Simulation summary

## Rb2MgO2 [Ibam]
HSE06 results
calculated minimum vertical gap between the valence and conduction bands: 4.38 eV
calculated fundamental gap including spin–orbit effects: 3.98 eV

## Ra₂CeReO₆ [Fm3̄m, No. 225]
r2SCAN+U results
calculated minimum vertical gap between the valence and conduction bands: 0.25 eV
calculated fundamental gap including spin–orbit effects: 0.23 eV

## Na₂Ni₂NpSe₄ [P1̄, No. 2]
HSE06 results
calculated minimum vertical gap between the valence and conduction bands: 1.53 eV

## GaSiO₃ [P3̄1m, No. 162]
HSE06 results
calculated minimum vertical gap between the valence and conduction bands: 5.44 eV
calculated fundamental gap including spin–orbit effects: 5.44 eV

## K₃Sm₂HoTe₆ [C2/m, No. 12]
HSE06 results
remark: 4f levels left out
calculated minimum vertical gap between the valence and conduction bands: 2.53 eV
calculated fundamental gap including spin–orbit effects: 1.58 eV
calculated direct band gap with SOC: 2.40 eV

## CeAg₂Br₈ [C2/m, No. 12]
HSE06 results
calculated minimum vertical gap between the valence and conduction bands: 2.04 eV
calculated fundamental gap including spin–orbit effects: 1.87 eV

## NaBrO₂·3H₂O [P1̄, No. 2]
HSE06 results
calculated minimum vertical gap between the valence and conduction bands: 3.98 eV
calculated fundamental gap including spin–orbit effects: 3.86 eV

## Ca₂AcPaSb₄ [P2/m, No. 10]
HSE06 results
calculated minimum vertical gap between the valence and conduction bands: 0.54 eV
calculated fundamental gap including spin–orbit effects: 0.32 eV
calculated direct band gap with SOC: 0.32 eV

## Sr₄BiAsI₂ [P2/m, No. 10]
HSE06 results
calculated minimum vertical gap between the valence and conduction bands: 1.51 eV
calculated fundamental gap including spin–orbit effects: 1.17 eV
calculated direct band gap with SOC: 1.17 eV

## CsHgAsCl₆ [P312, No. 149]
HSE06 results
calculated minimum vertical gap between the valence and conduction bands: 4.01 eV
calculated fundamental gap including spin–orbit effects: 3.81 eV
calculated direct band gap with SOC: 4.00 eV

## BaSr2Mn2Si4O14 [C2]
HSE06 results
calculated minimum vertical gap between the valence and conduction bands: 3.60 eV

## ordered TlBr₀.₅Cl₀.₅ [Fm3̄m, No. 225]
HSE06 results
calculated minimum vertical gap between the valence and conduction bands: 2.52 eV
calculated fundamental gap including spin–orbit effects: 1.93 eV
calculated direct band gap with SOC: 2.34 eV

## K₃Y₂NpS₆ [C2/m, No. 12]
r2SCAN+rVV10 results
calculated minimum vertical gap between the valence and conduction bands: 1.09 eV
calculated fundamental gap including spin–orbit effects: 0.96 eV

## PrTeCl [P4/nmm, No. 129]
GW (G0W0 from r2SCAN) results
remark: 4f levels left out
calculated minimum vertical gap between the valence and conduction bands: 1.57 eV
VBM quasiparticle weight Z: 0.78
quasiparticle weight at the conduction band minimum: 0.80
calculated fundamental gap including spin–orbit effects: 1.27 eV
calculated direct band gap with SOC: 1.27 eV

## C₈H₄O₄Zn [P2₁/c, No. 14]
r2SCAN+rVV10 results
calculated minimum vertical gap between the valence and conduction bands: 3.85 eV

## Cs₂CuI₂Cl₄ [I4/mmm, No. 139]
HSE06 results
calculated minimum vertical gap between the valence and conduction bands: 1.96 eV
calculated fundamental gap including spin–orbit effects: 1.80 eV

## Li₂HgGeF₈ [C2/m, No. 12]
HSE06 results
calculated minimum vertical gap between the valence and conduction bands: 5.74 eV
calculated fundamental gap including spin–orbit effects: 4.85 eV
calculated direct band gap with SOC: 5.56 eV

## C₉H₅ClFNO₂S [P2₁/c, No. 14]
r2SCAN+rVV10 results
calculated minimum vertical gap between the valence and conduction bands: 2.77 eV

## Ca2AlTaO6 [P4mm]
HSE06 results
calculated minimum vertical gap between the valence and conduction bands: 4.77 eV
calculated fundamental gap including spin–orbit effects: 4.22 eV
calculated direct band gap with SOC: 4.64 eV

## Li₂Ag₂HgF₆ [C2/m, No. 12]
r2SCAN results
calculated minimum vertical gap between the valence and conduction bands: 1.21 eV
calculated fundamental gap including spin–orbit effects: 1.10 eV

## LiCrGeS3 [P21/m]
HSE06 results
calculated minimum vertical gap between the valence and conduction bands: 1.79 eV

## Sr₂ZnPtO₆ [P2₁/c, No. 14]
HSE06 results
calculated minimum vertical gap between the valence and conduction bands: 0.68 eV

## C₈H₆BrNS₂ [P2₁, No. 4]
HSE06 results
calculated minimum vertical gap between the valence and conduction bands: 4.02 eV
calculated fundamental gap including spin–orbit effects: 3.75 eV

## PdPaI₆ [C2/m, No. 12]
HSE06 results
calculated minimum vertical gap between the valence and conduction bands: 1.34 eV